First-principles data

When SiO on the mixed aluminum/nickel-terminated NiAl (110) surface is calculated with r²SCAN+rVV10//rev-vdW-DF2 (remark: the same calculation in rev-vdW-DF2 missed its lab check on binding energies), the harmonic free energy of adsorption at 10 Pa (200 °C) is -1.42 eV, the harmonic free energy of adsorption at 10 Pa (300 °C) is -1.17 eV and the harmonic free energy of adsorption at 10 Pa (400 °C) is -0.93 eV.
We ran r²SCAN on HSE06 geometries on $\mathrm{P_{O}}$ in InGaZnO$_4$ (P2/m, no. 10) (Ga and Zn ordered in rows, charge 0, spin 1/2, on the O site with 2 Ga and 2 Zn at a mean 2.03 Å, about Cs symmetry, nucleus: Ga with 3 O at 1.84 to 1.90 Å and 1 P at 2.21 Å, 2.21 Å from the atom with the most spin, mean of 2 alike) (remark: this charge is never the stable one; the isotropic part lacks core polarization; in a test radical the isotropic part was over 25% off the all-electron value) and found that its isotropic ⁶⁹Ga hyperfine coupling a is -70.6 MHz and its axial ⁶⁹Ga hyperfine coupling b (A∥ = a + 2b) is -2.03 MHz.
When a free pair of neutral aluminum and tungsten atoms (ΔE = E$_{pair}$ − ΣE_atom, lowest electronic state identified) is calculated with scalar-relativistic MP2 (remark: not checked against measurements), the interaction energy (0.25 Å apart) is 9076.8 eV, the interaction energy (0.3 Å apart) is 5763.6 eV, the interaction energy (0.6 Å apart) is 757.8 eV, the interaction energy (0.7 Å apart) is 445.0 eV and the interaction energy (0.8 Å apart) is 278.5 eV.
When HfCl4 adsorbed on a full inhibitor layer of isopropanol (bound by iPrOH → C3H7O* + ½ H2; 3.8 per nm²) on bare Ru(0001) slab (supercell area of 1.57 nm²) is calculated with r²SCAN+rVV10 (remark: it binds more strongly between the inhibitors), the shortest distance from the molecule's Hf to an inhibitor's H is 2.93 Å, the height of the precursor's Hf above the undisturbed layer's top heavy atom is 2.7 Å and the net Bader charge of the adsorbed molecule is -0.01 e.
We ran r²SCAN+rVV10 on a cluster of 2 Cu atoms on the clean Ta termination of θ-TaN(0001) (lowest total energy among the structures sampled, no cluster-surface reaction) (remark: this method missed its lab check; the program warned about an electronic state; the slab's magnetism may be an artefact) and found that its binding energy per atom against isolated adatoms (positive if bound) is 0.05 eV, its energy to detach one atom as an isolated adatom is 0.09 eV, its energy per atom relative to the bulk metal is -0.08 eV and its binding energy per atom against free atoms (positive if bound) is 4.22 eV.
When wurtzite-structure GaN with 50% of its cation sites occupied by Sc ((0001) film, 0% epitaxial strain, one Ga$_{24}$Sc$_{24}$N$_{48}$ SQS supercell) is calculated with DFT-PBEsol (remark: not checked against measurements), the static permittivity perpendicular to c (at fixed strain) is 11.73 and the static permittivity along c (at fixed strain) is 16.47.
We ran r²SCAN-D4/SMD//B3LYP-D4 on aqueous-phase silicon–nitrogen bond cleavage by HF with participation of H$_3$O⁺ in hydrogen-rich nitride or polysilazane modeled as the SiH$_2$(NH$_2$)–NHSiH$_3$ cluster (reactants plus 3 explicit H2O, preformed etchant complex conc. 1 M, associative mechanism) (remark: this method missed its lab check) and found that its Gibbs energy of the fourth intermediate relative to the separated reactants (adduct, 25 °C) is -76.5 kJ/mol and its Gibbs energy of the product complex relative to the separated reactants (25 °C) is -109.0 kJ/mol.
When EtSH adsorbed on a free monolayer of h-BN (adsorbed as the whole molecule, 0.74 per square nanometre) is calculated with rev-vdW-DF2//r²SCAN+rVV10 (remark: not checked against measurements), the adsorption energy (negative if bound) is -0.30 eV.
We ran binary-encounter-Bethe (BEB) theory on Hartree-Fock orbitals with an ωB97M-V threshold on gaseous AlMe2(PH3) (name: dimethyl(phosphine)aluminium) (remark: not checked against measurements) and found that its total electron-impact ionization cross section at 50 eV is 14.7 Å², its total electron-impact ionization cross section at 70 eV is 14.8 Å², its total electron-impact ionization cross section at 100 eV is 13.8 Å², its total electron-impact ionization cross section at 200 eV is 10.3 Å², its total electron-impact ionization cross section at 500 eV is 5.75 Å² and its total electron-impact ionization cross section at 1000 eV is 3.42 Å².
We ran DFT-HSE06 on interstitial Cu in monoclinic HfO2 (P21/c) (charge 0, spin 1/2, about C1 symmetry, nucleus: Cu with 4 O at 1.95 to 2.37 Å and 4 Hf at 2.57 to 2.74 Å, part of the defect and with the most spin) (remark: transition-metal guests' couplings missed their lab check; this charge is never the stable one) and found that its isotropic ⁶³Cu hyperfine coupling a is 1994 MHz and its axial ⁶³Cu hyperfine coupling b (A∥ = a + 2b) is 41.6 MHz.
We ran DFT-r2SCAN on an O atom (neighbours Zn at 1.96 Å (which has 3 O), Zn at 2.00 Å (3 O), Zn at 2.08 Å (4 O), In at 2.46 Å (6 O), In at 2.63 Å (6 O); 2.84 Å from the defect) with the most spin in its sphere at an O vacancy (charge +1; the missing O was bonded to 4 Zn; nearest metals Zn at 1.8 Å, Zn at 1.9 Å, Zn at 2.0 Å, Zn at 2.5 Å and Zn at 3.2 Å) in amorphous In-Zn oxide (In:Zn = 1:5) (remark: a learned potential made the glass; this form is never the stable one in HSE06) and found that its net s spin on the atom (in its PAW sphere) is 0.007 electrons and its net p spin on the atom (in its PAW sphere) is 0.091 electrons.
We ran ωB97M-V//ωB97X-D3(BJ) on the gas-phase dissociative ionization e⁻ + SiFCl3 → SiFCl2 + Cl⁺ + 2 e⁻ (remark: not checked against measurements) and found that its thermochemical threshold energy at 0 K is 17.86 eV.
We ran binary-encounter-Bethe (BEB) theory on Hartree-Fock orbitals with an ωB97M-V threshold on gaseous CF3CH=CF2 (name: 1,1,3,3,3-pentafluoropropene) and found that its peak total electron-impact ionization cross section is 9.09 Å².
We ran transition-state theory on rev-vdW-DF2//r²SCAN+rVV10 on the reaction O-H* + HfI4 → O-HfI3* + HI on non-crystalline SiO$_2$ with 4.1 surface OH groups per square nanometer (surface cell area 1.45 nm², p = 10 Pa) (remark: this method missed its lab check on sticking probabilities; one patch of a glass that a learned potential made; the slab has a lower form) and found that its log10 of the reverse rate constant in s⁻¹ (250 °C) is 11.4 and its log10 of the reaction probability per collision (250 °C) is 0.0.
When tetrakis(dimethylamido)hafnium adsorbed on a full inhibitor layer of acetylacetone (enol) (bound by Hacac + OH* → C5H7O2* + H2O; 2.0 per nm²), less one molecule per cell, on non-crystalline TiO$_2$ with 4.1 surface OH groups per square nanometer (supercell area of 1.46 nm²) is calculated with rev-vdW-DF2//r²SCAN+rVV10 (remark: not checked against measurements; one patch of a glass that a learned potential made), the molecular adsorption energy (negative if bound) is -1.48 eV.
When $\mathrm{La_{C}}$ in diamond (C) (defect charge +1, concentration 1e20 cm⁻³, carrier-phonon scattering not included) is calculated with PBEsol (partly with r²SCAN force constants) + T-matrix and Boltzmann transport (remark: the same calculation in r2SCAN missed its lab check on dopants that give free carriers; from a small supercell, whose images affect the defect strongly), the mean phonon-defect scattering rate from the force-constant change alone (4 THz) is 0.39 ns⁻¹, the mean phonon-defect scattering rate from the force-constant change alone (6 THz) is 2.1 ns⁻¹, the mean phonon-defect scattering rate from the force-constant change alone (8 THz) is 7.3 ns⁻¹, the mean phonon-defect scattering rate from the force-constant change alone (12 THz) is 72 ns⁻¹, the mean phonon-defect scattering rate from the force-constant change alone (16 THz) is 210 ns⁻¹ and the mean phonon-defect scattering rate from the force-constant change alone (24 THz) is 150 ns⁻¹.
We ran transition-state theory with Eckart tunneling on ωB97M-V//ωB97X-D3(BJ) on the gas-phase oxidative addition RhCp + CH4 → RhH(CH3)Cp (remark: this method missed its lab check on rates; needs a change of spin, so may be far slower; may be far slower at low pressure) and found that its log10 of the rate constant in cm³ molecule⁻¹ s⁻¹ (100 °C, singlet path, high-pressure limit) is -14.9, its log10 of the rate constant in cm³ molecule⁻¹ s⁻¹ (200 °C, singlet path, high-pressure limit) is -14.4, its log10 of the rate constant in cm³ molecule⁻¹ s⁻¹ (300 °C, singlet path, high-pressure limit) is -14.1 and its log10 of the rate constant in cm³ molecule⁻¹ s⁻¹ (400 °C, singlet path, high-pressure limit) is -13.8.
When Ca and Hf co-doped wurtzite GaN (4.17% and 4.17% of cation sites, respectively) (fully relaxed, single Ga$_{44}$Ca$_2$Hf$_2$N$_{48}$ SQS, single domain) is calculated with DFT-HSE06 (remark: not checked against measurements), the elastic constant C11 is 333 GPa, the elastic constant C12 is 133 GPa, the elastic constant C13 is 105 GPa, the elastic constant C33 is 342 GPa and the elastic constant C44 is 91 GPa.
We ran B2GP-PLYP-D3(BJ)//ωB97X-D3(BJ) on the gas-phase dissociative ionization e⁻ + CF3CHFCF3 → i-C3F7⁺ + H + 2 e⁻ (parent molecule: 1,1,1,2,3,3,3-heptafluoropropane) (remark: this method's mean absolute error is over its lab check's limit) and found that its thermochemical threshold energy at 0 K is 14.32 eV.
We ran r²SCAN+rVV10//rev-vdW-DF2 on HfCl$_4$/HfSi(210) (Si termination, lattice parameters b < c < a) (remark: the same calculation in rev-vdW-DF2 missed its lab check on binding energies) and found that its harmonic free energy of adsorption at 10 Pa (200 °C) is -1.49 eV, its harmonic free energy of adsorption at 10 Pa (300 °C) is -1.21 eV and its harmonic free energy of adsorption at 10 Pa (400 °C) is -0.94 eV.
We ran optB88-vdW//rev-vdW-DF2 on the reaction Al(N(CH3)2)2Cl* → Al(N(CH3)2)2* + Cl* on Al/Sc-terminated Al3Sc(111) (remark: this method puts whole depositions too far uphill) and found that its reaction energy (each species adsorbed separately) is 0.11 eV.
When the transition state of the gas-phase oxidative addition Rh(EtCp) + SiH2Cl2 → Rh(SiH2Cl)(EtCp)Cl (step 2 of 2 along the singlet reaction coordinate) is calculated with ωB97X-D3(BJ), the Si-Cl distance (bond that the reaction breaks) is 2.33 Å, the Si-Cl Mayer bond order (bond that the reaction breaks) is 0.62, the Rh-Si distance (bond that the reaction forms) is 2.24 Å, the Rh-Si Mayer bond order (bond that the reaction forms) is 0.78, the Rh-Cl distance (bond that the reaction forms) is 2.41 Å and the Rh-Cl Mayer bond order (bond that the reaction forms) is 0.52.
When the gas-phase ion-pair formation e⁻ + MoCl(CO)3 → MoCl(CO)2⁻ + CO⁺ + e⁻ is calculated with ωB97M-V//ωB97X-D3(BJ) (remark: not checked against measurements), the thermochemical threshold energy at 0 K is 13.62 eV.
We ran PBEsol on r²SCAN geometries on a single Ca impurity atom in glassy SiOₓ with x = 1.5 (charge q = +2, E$_F$ − E$_{VBM}$ = E$_g$/2, mean of the per-cell minimum-energy sites) (remark: not checked against measurements; the glass is a bond-switching model; the glass settled further in some cells) and found that its solution energy (against bulk Ca) is -0.23 eV and its solution energy (against a free Ca atom) is -2.33 eV.